DD-r²SCAN gives the Hg_Sn defect in rutile SnO2 (net spin 1 μB at charge -1 and 0 μB at charge -2) (remark: such values missed their lab check) a vertical emission energy for radiative electron capture at charge state -1 of 0.45 eV, a vertical defect-to-conduction-band transition energy, initial charge -2 of 2.16 eV, a vertical transition energy for radiative hole capture, initial charge state -2 of 1.83 eV and a vertical absorption energy for exciting a valence band electron to the defect at charge -1 of 3.54 eV.

PBEsol on HSE06 geometries gives the Co_Al defect in AlN (charge 0, spin 2, about Cs symmetry, nucleus: Al with 4 N at 1.88 to 1.90 Å, 3.09 Å from the atom with the most spin) (remark: not a gapped ground state in this method; the isotropic part lacks core polarization) an isotropic hyperfine parameter a for ²⁷Al of 1.54 MHz and a ²⁷Al anisotropic hyperfine constant b (A∥ = a + 2b) of 0.78 MHz.

r²SCAN+rVV10 gives P42/nmc tetragonal Hf0.5Zr0.5O2 containing 12.5% lanthanum and 6.25% molybdenum on the metal sites (stress-free, one quasi-random Hf13Zr13La4Mo2O64 cell) (remark: not checked against measurements; the tetragonal cell is distorted, and is tetragonal only on average) a K_VRH of 169 GPa and a Hill-averaged shear modulus of 52 GPa.

rev-vdW-DF2 gives H adatom on Ru(10-15) precovered with 14.8 H atoms per nm² (1.35 nm² cell) (remark: the layer has a lower arrangement that the search missed) a net QTAIM charge on the adsorbate of -0.21 e, a work function change upon adsorption, ΔΦ of -0.01 eV and a largest harmonic frequency of the adsorbed species of 1304 cm⁻¹.

optB88-vdW//rev-vdW-DF2 predicts that the HCOOH adsorbate on Ir(111) with an existing adlayer of 1.9 C5H4Me per nm² (1.61 nm² cell) (remark: the same calculation in rev-vdW-DF2 missed its lab check on clean surfaces) has a surface binding energy of the adsorbate, E_b (negative if bound) of -0.68 eV.

rev-vdW-DF2 predicts that H* on Si-terminated PtSi(011), axes b < a < c, pre-covered by 3.8 CH3*/nm² (1.58 nm² cell) has a shortest H–Si bond length between adsorbate and surface of 1.50 angstrom.

LAK on r²SCAN geometries gives an O atom (bonded to 3 In; 2.07 Å from the defect) at interstitial H (charge -1; as a hydroxyl; nearest metals In at 2.6 Å, Zn at 2.8 Å, In at 2.8 Å, In at 2.9 Å and In at 3.0 Å) in amorphous multicomponent oxide with In, Ga and Zn cations in a mole ratio of 3:1:1 (remark: such values missed their lab check; a learned potential made the glass; it may ionize in a larger cell; metals trap two of the electrons, and in HSE06 such forms are almost never as stable as charge +1; includes a lasting rearrangement of the glass) a ¹⁷O QCC (C_Q) of 3.06 MHz.

r2SCAN gives Ti substituting for Mo at the (114)[1-10] symmetric tilt grain boundary in C11b MoSi2 (most stable site, one solute atom per 0.81 nm²) a minimum Ti-Si distance from the solute of 2.55 angstrom, a minimum Ti-Mo distance from the solute of 3.03 angstrom, a Bader charge of the Ti solute of 1.26 e, a Hirshfeld-projected local moment on the Ti impurity atom of 0.00 μ_B and a Voronoi volume of the Ti solute of 14.4 Å³.

r²SCAN+rVV10 gives the etch step (*O)3Si(OH) + HF(g) → (*O)2SiF(OH) + *OH (HF breaking the Si-O back bond, with a neighbouring group of the surface as the proton's relay) on α-quartz SiO2(10-10) at 7.6 vicinal silanol groups/nm² (1.31 nm² cell) an E_HOMO − E_vac of the slab before reaction of -8.50 eV, a LUMO level of the slab before the etch step (E_vac = 0) of -2.06 eV and a Δμ_z per cell (surface with adsorbed products − initial surface, z pointing out of the surface) of -0.11 e Å.

DD-PBE0 on HSE06 geometries gives O_i-O_i in hexagonal La2O3 (#164) (charge -1, spin 1/2, about C1 symmetry, nucleus: La with 7 O at 2.32 to 2.78 Å, 4.81 Å from the atom with the most spin) (remark: this charge is never the stable one; the isotropic part lacks core polarization) an isotropic hyperfine constant a_iso of ¹³⁹La of 44.9 MHz and an axial component T of the ¹³⁹La A-tensor (A∥ = a_iso + 2T) of 7.55 MHz.

PBEsol ΔSCF on r²SCAN+rVV10 geometries predicts that a Br atom (bonded to 3 Pt of the surface) of reacted HBr (split into Br (on Pt) and H (on Pt)) on bare Pt(111) (coverage 0.94 per nm²) (remark: not checked against measurements; other products may be lower) has a Br 3d5/2 binding energy shift relative to Br bonded to H in gas-phase HBr (work function of the adsorbate-free surface added) of -2.46 eV.

BEEF-vdW on rev-vdW-DF2 geometries predicts that an ordered monolayer of the thiol C6HF5S (R-SH → RS* + ½ H2, R = pentafluorophenyl) on pristine W(110) (2.83 molecules per nm², 1 per cell) (remark: not checked against measurements; a packing with broken molecules is lower, so the layer may not last) has a reaction energy per molecule relative to the uncoated surface and gas-phase molecules (negative = favorable) of -2.27 eV.

r²SCAN on r²SCAN+rVV10 geometries gives the reaction Ta-N + H2S → Ta-SH + H-N of one molecule with one Ta-N bond in vitreous Ta3N5 (lowest found in a search over such bonds) (remark: barely checked against measurements; a learned potential made the glass; probably about 0.2 eV too low, to judge by coupled cluster on molecules; the search is unsure in glasses with a metal; the molecule may have easier ways to react; the attacked bond doesn't fully break) a ΔE‡ (relative to the separated gas molecule and glass) of 2.34 eV.

RPBE at r²SCAN's lattice predicts that Si_Hf-W_Hf in monoclinic HfO2 (charge 0, C1 symmetry) has an average distance between the defect Si atom and 3 neighboring O atoms of 1.692 angstrom.

r2SCAN predicts that NiAl (#221) (under a constant hydrostatic pressure of 4 GPa, in shear on (110) along [001], other stresses relaxed, stress and strain counted from the hydrostatic state) has a shear-induced dilatation at 1.4% shear strain of 0.0 %, a shear-induced dilatation at 3.5% shear strain of 0.1 %, a shear-induced dilatation at 7% shear strain of 0.4 %, a shear-induced dilatation at 10.5% shear strain of 0.8 %, a shear-induced dilatation at 14% shear strain of 1.4 % and a shear-induced dilatation at 17.5% shear strain of 2.1 %.

r2SCAN gives the C_S defect in ordered ZnSe0.25S0.75 (#215) (an ordered alloy) a Bader charge on C for defect charge state q = +3 of -0.60 e, a Bader charge on C for defect charge state q = 0 of -1.03 e, a Bader charge on C for defect charge state q = -1 of -1.22 e and a Bader charge on C for defect charge state q = -2 of -1.39 e.

HSE06 predicts that the Ar_i defect in ordered Ga0.75Al0.25P (#215) (an ordered alloy, with the pure elements as reservoirs) (remark: a lower state may be missing; not checked against measurements) has a defect formation energy at mid-gap of 5.83 eV, a q minimizing the formation energy E_f(q) at E_F = E_g/2 above the VBM of 0.00 e, a ΔE_f(q = +2) with the Fermi energy at the VBM of 4.57 eV and a ΔE_f(q = 0) with the Fermi energy at the VBM of 5.83 eV.

r²SCAN on HSE06 geometries predicts that Hf on Zr's site next to Y on Zr's site in monoclinic ZrO2 (P21/c) (charge +1, spin 1, about C1 symmetry, nucleus: Zr with 7 O at 2.09 to 2.18 Å, 2.18 Å from the atom with the most spin) (remark: the isotropic part is numerically unsure by about 3 MHz; the isotropic part lacks core polarization; in a test radical the isotropic part was over 25% off the all-electron value) has a ⁹¹Zr Fermi contact term A_iso of 11.1 MHz.

PBEsol ΔSCF on r²SCAN+rVV10 geometries gives an F atom (bonded to W, and to Ge of the surface) of intact adsorbed WF6 on clean Ge(100)-p(2×2) surface with asymmetric dimers (coverage 0.78 per nm²) (remark: not checked against measurements; partly dissociated, with a bond stretched by over 18%) a F 1s binding energy shift relative to F bonded to W in gas-phase WF6 of -3.91 eV.

one-shot HSE06 on r²SCAN+rVV10 orbitals and geometries predicts that a polar o-phase (Pca21) Hf0.5Zr0.5O2 (100) film with 6 layers of metal ions and vacuum on both sides (polar axis c, Hf and Zr in alternate planes, 1×2 cell, bare, doped with 1 La for Hf and 1 F for O per 51 Å² cell, dopants in the middle layers) (remark: not checked against measurements; the k-mesh can miss a band edge) has an ionization energy of the face with the higher pre-doping vacuum level of 8.26 eV, a surface ionization energy, face with the lower undoped-film vacuum level of 8.41 eV, a χ, face with the higher vacuum level pre-doping of 2.88 eV, an EA on the side with the lower vacuum level before dopant incorporation of 3.04 eV and a calculated bandgap energy (counting any surface states) of 5.4 eV.

HISS gives Nb on Hf's site near the interface of monoclinic HfO2(001) on amorphous SiO2 (1.0 Å into the monoclinic HfO2 from interface 2, at a site bonded to 7 O, Fermi level at the VBM of monoclinic HfO2, against bcc Nb and hcp Hf) (remark: one site in one model; a hybrid's energy for a metal is a doubtful reference; not checked against measurements) an E^f (q = +1) of -1.35 eV, an E^f (q = 0) of 3.18 eV and an E^f (q = -1) of 8.91 eV.

RPBE//r²SCAN+rVV10 gives the removal of one surface atom as Rh(g) on bare Rh(111) following sulfur adsorption, 16.1 × 10¹⁴ cm⁻² S added (0.75 nm² cell) (remark: not checked against measurements; a rebuilt layer, which a real surface needn't reach; an upper bound; r2SCAN+rVV10's magnetism here may be an artefact) an energy of removal at the most favourable site found, using surface ligands where any are needed of 5.35 eV.

RPBE//rev-vdW-DF2 predicts that SiH3Cl adsorbed on Si-terminated CoSi2(111) precovered with 5.4 Co per nm² (1.12 nm² cell) (remark: the same calculation in rev-vdW-DF2 missed its lab check on clean surfaces; an adsorbed state may be short-lived; it may split as it lands; it binds differently on the clean surface) has a coverage-induced change in adsorption energy from the clean surface (positive if weaker) of -1.56 eV.

optB86b-vdW on r²SCAN geometries gives Nb on Os's site in Os (P63/mmc) (remark: not checked against measurements) a solution energy of Nb relative to bulk Nb of -0.58 eV.

PBEsol at r²SCAN's lattice predicts that Hf_Y-O_i in C-type Y2O3 (charge -1, C1 symmetry, local vibrational mode: the 3rd highest of 3, mostly of atoms other than the defect's O) (remark: its lab check passed, but had no case like this; may lie within the host's longitudinal optical band) has a harmonic vibrational frequency of 604 cm⁻¹.

HSE06-D3(BJ)//r²SCAN+rVV10 gives the reaction Zn* + 2 F* + 2 CH3CN(g) → Zn vacancy + ZnF2(CH3CN)2(g) at a top Zn atom (originally bonded to 5 F) on ZnF2(110) slab (1.65 nm² cell) (remark: not checked against measurements) an overall reaction energy per atom removed of 2.51 eV.

r2SCAN gives the H_i defect in ZnTe (net spin 0 μB at charge +1 and 1 μB at charge 0) (remark: one charge is never the lowest (negative U)) a ΔQ (+1/0) of 4.21 amu^½ Å and a maximum atomic displacement between charge states +1 and 0 of 0.29 angstrom.

DD-PBE0 on r²SCAN geometries gives iridium interstitial in amorphous Ta2O5 (charge 0, mean over cells' lowest sites) (remark: not checked against measurements; a learned potential made the glass) an insertion energy relative to an isolated Ir atom of -2.92 eV.

r2SCAN gives an unsupported Ø 0.47 nm nanowire with [110] axial orientation, made of Al3Ti (#139) (D022 structure, 6 atoms per repeat, as Al4Ti2) a fractional coordination loss 1 − ⟨Z⟩/Z_bulk of the ideal cut (neighbors within 3.24 Å) of 56 % and a share of atoms with fewer nearest neighbours than in the bulk (ideal cut) of 100 %.

one-shot HSE06 on r²SCAN+rVV10 orbitals and geometries gives a free-standing ZnO (100) thin film of 6 cation layers (body-centred tetragonal, P42/mnm) (indexed on a 5.5 × 5.5 × 3.3 Å cell, 2×1 cell, with 2 H2O taken up on each face per 36 Å² cell) (remark: not checked against measurements; sensitive to the arrangement of H) a shift in bulk-based ionization potential from the bare-slab value (averaged over both surfaces) of -0.43 eV.

rev-vdW-DF2 gives Ti(CH3)Cl2 on Si/Ti-terminated Ti5Si3(0001) (remark: the program warned about an electronic state) a net QTAIM charge on the adsorbate of -0.47 e, a ΔΦ (after minus before adsorption) at one adsorbate per 1.44 nm² of -0.01 eV and a largest harmonic frequency of the adsorbed species of 2976 cm⁻¹.

transition-state theory with Eckart tunneling on r²SCAN-D4//ωB97X-D3(BJ) predicts that the protolytic elimination of HI from SiH2IOH + H2O to form SiH2(OH)2 in the gas phase (remark: the same calculation in ωB97M-V missed its lab check on rates) has a log₁₀ of the second-order rate constant (cm³ molecule⁻¹ s⁻¹) in the infinite-pressure limit at 100 °C of -19.9, a log₁₀ of the second-order rate constant (cm³ molecule⁻¹ s⁻¹) in the infinite-pressure limit at 200 °C of -18.6, a log₁₀ of the second-order rate constant (cm³ molecule⁻¹ s⁻¹) in the infinite-pressure limit at 300 °C of -17.8 and a log₁₀ of the second-order rate constant (cm³ molecule⁻¹ s⁻¹) in the infinite-pressure limit at 400 °C of -17.1.